We ran B3LYP on a neutral O interstitial in RaB2PbO6 [R-3] (40-atom cell) and found that its theoretical gap between filled and empty levels is 1.973 eV, its net spin moment of the cell is 2 μB and its largest spin moment on one atom is 0.850 μB. We ran HSE06 hybrid DFT on Sn substituting for Ga in La2InGa [P4/mmm] (1 in 8) and found that its density of states within about 0.4 eV of the Fermi level is 0.415 states/eV per atom. When ordered Cu2CdSiTe1.5Se2.5 [Cm] is calculated with PET-MAD-S 1.6 (machine-learned potential), the volume is 24.9 Å³/atom. When a (1 0 0)-oriented surface of MoCoNi2Si5 [I-4m2] (5.6 Å film) is calculated with DFT-LDA, the theoretical band gap is 0.00 eV.